Q: What does r2SCAN-D4//ωB97X-D3(BJ) give for the gas-phase ligand exchange Nb(CH3)3Cl2 + AlH3 → NbH(CH3)2Cl2 + AlH2(CH3) (remark: not checked against measurements; the saddle lies below the separated products)?
A: The Δ‡H at 298 K (singlet PES, referenced to separated reactants) is -58.3 kJ/mol.

Task: estimate the ωB97X-D3(BJ) result for gaseous InHEt⁺ (singlet, cation of: ethylhydridoindium).
Answer: ZPE correction 1.956 eV

Task: estimate the rev-vdW-DF2//r2SCAN+rVV10 result for the reaction O-H* + O-Ru(EtCp)* → (O)2Ru* + EtCpH (later ligand exchange; following O-H* + Ru(EtCp)(dmpd) → O-Ru(EtCp)* + Hdmpd; the grafted Ru is bonded to one O and one OH of the surface; dmpd = 2,4-dimethylpentadienyl) on amorphous SiO2 with 4.1 OH per nm² (1.45 nm² cell) (remark: not checked against measurements; may be largely strain; one patch of a glass that a learned potential made).
Answer: energy change of reaction, final state = separated products 4.22 eV, surface reaction energy excluding product desorption 0.61 eV and desorption energy of the gas-phase product 3.61 eV

Q: What does optB88-vdW//rev-vdW-DF2 give for *BHF → *BF + *H over Ir(211) (remark: the same calculation in rev-vdW-DF2 missed its lab check; the saddle is mainly another motion than the bond's breaking)?
A: The activation energy from the adsorbed reactant is 0.03 eV.

Task: estimate the r2SCAN on r2SCAN+rVV10 geometries result for an O atom (in C3H9HfO3; bonded to C and Hf, and to Hf of the surface; one of 2 alike) of the adsorbed product of the step O-H* + Hf(OMe)4 → O-Hf(OMe)3* + MeOH on hydroxylated monoclinic HfO2(-111) surface (2.3 terminal OH/nm², 2.3 bridging OH/nm²) (adsorbate coverage of 0.76 per nm²) (remark: the product may have lower forms).
Answer: initial-state Bader charge of O (no core hole) -1.25 e, Bader charge on O in the core-hole state, including the charge of the hole -0.73 e, Bader electrons gained by the adsorbate upon core-hole creation (overestimates the charge transfer) 0.22 and initial-state ΔBE(O 1s) range across like atoms (max − min) 0.21 eV

Task: estimate the HSE06 on r2SCAN geometries result for an O vacancy (charge +1; the missing O was bonded to 1 In, 1 Ga and 1 Zn; nearest metals Ga at 1.7 Å, Zn at 2.0 Å, In at 2.1 Å, In at 3.3 Å and Zn at 3.4 Å) in a-In–Ga–Zn–O with cation ratio In:Ga:Zn = 2:1:2 (remark: not checked against measurements; a learned potential made the glass; the structure isn't a minimum in HSE06; this form is never the stable one in HSE06).
Answer: overall ESR hyperfine broadening from In, Ga and H nuclei (standard deviation σ) 51.7 mT, standard deviation σ of the entire In, Ga and H hyperfine pattern in ESR after removing the nucleus with the largest contribution 23.1 mT and spin participation ratio (as a fraction of a cell of about 160 atoms) 0.059

Q: What does rev-vdW-DF2 give for the overall reaction Co(CH2CHCH2)(CO)3(g) + (1/2) H2(g) = Co(s) + (3/2) C2H4(g) + 3 CO(g) (remark: this method missed its lab check, putting depositions too far uphill)?
A: The ΔE_el for the reaction is 2.74 eV, the ΔG_rxn (200 °C, each gas at 1 bar) is 0.46 eV, the ΔG_rxn (300 °C, each gas at 1 bar) is 0.02 eV and the ΔG_rxn (400 °C, each gas at 1 bar) is -0.42 eV.

Q: What does r2SCAN meta-GGA give for Ti-doped m-ZrO2 (P21/c), 12.5 cat% Ti (relaxed lattice parameters and positions (zero stress), one Zr28Ti4O64 SQS, no configurational averaging) (remark: not checked against measurements)?
A: The mean optical dielectric constant is 5.07.

Q: What does ωB97M-V//ωB97X-D3(BJ) give for the gas-phase dissociative electron attachment e⁻ + SiCl3(OH) → SiCl2(OH) + Cl⁻ (remark: not checked against measurements)?
A: The thermodynamic threshold (T = 0 K) is 1.28 eV.

Task: estimate the B2GP-PLYP-D3(BJ)//ωB97X-D3(BJ) result for the gas-phase ion-pair formation e⁻ + Rh(OMe)3 → Rh(OMe)2⁻ (rearranged) + OCH3⁺ (rearranged) + e⁻ (remark: not checked against measurements).
Answer: thermodynamic threshold (T = 0 K) 7.86 eV

Q: What does rev-vdW-DF2 give for the SiF adlayer on the Si-terminated C54 TiSi2(111) surface (surface cell area 1.36 nm²) (remark: the surface itself rearranges; at best metastable in rev-vdW-DF2)?
A: The work function at a coverage of 13.2 per nm² is 6.30 eV and the Bader net charge per adsorbed species (mean) at 13.2/nm² is -0.12 e.

Task: estimate the scalar-relativistic MP2 result for a neutral Cr atom interacting with a neutral Br atom in vacuum (vs. E_cm, classical scattering on the repulsive part of V(r), lowest state found) (remark: not checked against measurements; less sure, as one determinant describes the pair poorly).
Answer: diffusion cross-section Q⁽¹⁾ at E = 100 eV 3.90 Å², diffusion cross-section Q⁽¹⁾ at E = 300 eV 2.39 Å² and diffusion cross-section Q⁽¹⁾ at E = 1000 eV 1.24 Å²